DFT results

HSE run on tetragonal In9Y2Mg (space group #123), neutral In vacancy (V_{In}) (site 1 of 4), 24 atoms/cell finished: density of states within about 0.4 eV of the Fermi level = 0.386 states/eV per atom
LDA run on orthorhombic AuCo2Sc5 (space group #69), Cu dopant on an Au site (Cu_{Au}), 1/4 substitution finished: density of states within about 0.4 eV of the Fermi level = 1.118 states/eV per atom
r²SCAN run on monoclinic GaAg8Ca3 (space group #8), neutral Ag vacancy (V_{Ag}) (site 2 of 4), 36 atoms/cell finished: density of states within about 0.4 eV of the Fermi level = 0.395 states/eV per atom
OFR2 run on tetragonal ZnNb4Si (space group #124) finished: density of states within about 0.4 eV of the Fermi level = 0.714 states/eV per atom
GGA-PBEsol run on rhombohedral NbTi4CN4 (space group #166), P dopant on a N site (P_{N}) (next to 6 Ti), 25% P-doped finished: density of states within about 0.4 eV of the Fermi level = 0.436 states/eV per atom
r²SCAN run on tetragonal dihafnium silicide (space group #140), Co dopant on a Hf site (Co_{Hf}), 1/16 substitution finished: density of states within about 0.4 eV of the Fermi level = 0.505 states/eV per atom, spin polarisation near the Fermi level = 3.91 %, net spin moment of the cell = 2.484 μB, largest spin moment on one atom = 1.819 μB
HSE run on rhombohedral GaFe (space group #166) finished: density of states within about 0.4 eV of the Fermi level = 0.324 states/eV per atom, spin polarisation near the Fermi level = -20.56 %, largest spin moment on one atom = 3.008 μB
GGA-PBEsol run on hexagonal NbTaC2 (space group #187), B dopant on a C site (B_{C}) (next to 3 Nb and 2 Ta), 1/16 substitution (remark: doubtful) finished: density of states within about 0.4 eV of the Fermi level = 0.376 states/eV per atom
r²SCAN run on monoclinic Co3MgO6 (space group #12), Rh dopant on a Co site (Rh_{Co}) (site 1 of 2), 1/9 substitution finished: density of states within about 0.4 eV of the Fermi level = 0.492 states/eV per atom, spin polarisation near the Fermi level = -55.87 %, net spin moment of the cell = 3 μB, largest spin moment on one atom = 0.430 μB
HSE run on AgInBi (space group F-43m), neutral Bi vacancy, 24-atom cell finished: density of states within about 0.4 eV of the Fermi level = 0.415 states/eV per atom
GGA-PBEsol run on NbW7 (space group R-3m), neutral W-on-Nb antisite, 32-atom cell finished: density of states within about 0.4 eV of the Fermi level = 0.429 states/eV per atom
GGA-PBEsol run on Ti3WGeSi7 (space group P2), neutral Si vacancy (site 5 of 7), 36-atom cell finished: density of states within about 0.4 eV of the Fermi level = 0.376 states/eV per atom
GGA-PBEsol run on monoclinic AuAgPt3 (space group #8) finished: density of states within about 0.4 eV of the Fermi level = 0.889 states/eV per atom, energy of mixing from Pt3Au2 and Pt3Ag2 in the R-3m structure = -9.496 meV/atom
GGA-PBEsol run on ScPtGa (space group Pnma), Ti substituting for Sc, 1 in 8 finished: density of states within about 0.4 eV of the Fermi level = 0.514 states/eV per atom
rMGGAC run on trigonal Pt3TeSSe4 (space group #156), neutral Te antisite on the Se site (Te_{Se}) (site 4 of 4), 36 atoms/cell finished: density of states within about 0.4 eV of the Fermi level = 0.190 states/eV per atom
HISS run on trigonal NbTa2SiC4 (space group #156) finished: density of states within about 0.4 eV of the Fermi level = 0.318 states/eV per atom